formula, space group, case, functional, remark, result, measured
Mg3Y3PtCu2, P-62m, at 8 GPa, DFT (LDA), -, D(E) averaged from about 0.2 eV below to about 0.2 eV above E_F 0.930 states/eV per atom, -
Al3NiCo4, #99, -, MS1, doubtful: it includes the strain energy of another functional's geometry, formation enthalpy -0.37 eV atom⁻¹, -
CS14, #166, at 1.5 GPa, HSE06+D3(BJ), without LO-TO splitting, highest Γ-point phonon frequency 1562 cm^-1, -
C2H6Se6, P21/c, -0.5% uniaxial strain along [010], PBE0, -, calculated E_gap 2.04 eV, -
Rh8V, #139, -, PET-OMAD-S (machine-learned potential), -, bulk modulus B_0 273 GPa, -
Ga3Zn4CuY2, #115, -, HISS, -, calculated E_gap 0.00 eV, -
Mg2GeO4, Fd-3m, at 2.5 GPa, WC, -, electron effective mass m* 0.31 m0, -
Mn2Al3Ga3, P2/m, -, DFT (LDA), -, calculated E_gap 0.00 eV, -
BiScS3, #2, "P-1 ordered phase, 58% dissimilar pairs", DFT-r2SCAN, -, relative energy E_rel (reference: P21/m ordering) 19.63 meV per atom, -
Au2InSn, R3m, -, DFT-r2SCAN, -, atomic volume 23.1 A^3/atom, -
Lu2MoWN6, R3, -, r2SCAN+rVV10, -, electron effective mass m* 0.59 m0, -
CuInSb, I4mm, -, r2SCAN+SOC, -, formation enthalpy 0.20 eV atom⁻¹, -
Bi2CuAgO2Se2, #115, -, LAK, -, formation enthalpy -0.69 eV atom⁻¹, -
ordered Mg0.8Zn0.2S, #160, -1.5% uniaxial strain parallel to [11-20], AK13, -, hole eff. mass (directional harmonic avg.) 0.868 m0, -
Ti4AgAl5, P4/mmm, -, PBEsol+DMFT, -, largest screened d-shell local moment in the paramagnetic phase 0.300 μ_B; largest unscreened (instantaneous) d-shell local moment 1.656 μ_B; mass enhancement m*/m 1.252, -
Mg3S2Se, #160, -, DFT-r2SCAN, -, G_H 19.66 GPa; aggregate Young's modulus Y (VRH) 52.80 GPa; elastic stiffness constant C11 84.87 GPa; elastic stiffness constant C12 46.02 GPa; elastic stiffness constant C13 38.18 GPa, -
In6GaAs6Sb, R3m, +1.2% biaxial strain in the (0001) plane, BEEF-vdW, -, calculated E_gap 0.00 eV, -
Cu4CdCaO6, #25, -, r2SCAN+D3(BJ), doubtful: it includes the strain energy of another functional's geometry, formation enthalpy -1.22 eV atom⁻¹, -
VW8, I4/mmm, -, DFT-PBEsol, -, D(E) averaged from about 0.2 eV below to about 0.2 eV above E_F 0.408 states/eV per atom, -
CdK2H4, #139, -, GW (G0W0@PBEsol), -, calculated minimum vertical band gap 4.056 eV, -
Hg5S2Se2Te, #12, -, DFT-HSE06, doubtful: it includes the strain energy of another functional's geometry, formation enthalpy -0.07 eV atom⁻¹, -
NbV7C8, P3m1, -, DFT-PBEsol, -, D(E) averaged from about 0.4 eV below to about 0.4 eV above E_F 0.697 states/eV per atom, -
Pd2Ba, #191, -, RPA@r2SCAN, doubtful: it includes the strain energy of another functional's geometry, formation enthalpy -0.47 eV atom⁻¹, -
Mn2N, Pbcn, spins ferromagnetic, DFT-PBEsol, -, D(E) averaged from about 0.4 eV below to about 0.4 eV above E_F 0.898 states/eV per atom; spin polarization near the Fermi level 8.64 %; maximum site-projected spin moment 1.625 μ_B, "Mn2N (ξ-Fe2N type, Pbcn): ordered moment = 1.4 μB (for Mn, 230 K, neutron diffraction)"
Pb2K2AsP, #160, -, DFT-PBEsol, -, atomic volume 31.8 A^3/atom, -
Ca2CdTe3, Immm, -, DFT-r2SCAN, -, atomic volume 31.3 A^3/atom, -
ScInLi2SSe3, #1, -, PET-OMat-S (machine-learned potential), -, formation enthalpy -1.18 eV atom⁻¹, -
GaFeZr, #189, -, r2SCAN+rVV10, -, calculated E_gap 0.00 eV, -
SnMg2S4, #36, -, DFT-PBEsol, -, atomic volume 19.9 A^3/atom, -
Re2V2S3Te5, #156, in the Mo2Re2S3Te5 lattice, rVV10, doubtful, maximum site-projected spin moment 0.870 μ_B, -
ZrSnS2Se2, P3m1, -1.2% biaxial strain in the (0001) plane, DFT (LDA), -, hole eff. mass (directional harmonic avg.) 0.285 m0, -
Ga2Ag3Sr, #191, -, DFT-PBEsol, -, lowest ω_opt(Γ) (< 0 if imaginary) 60.28 cm^-1, -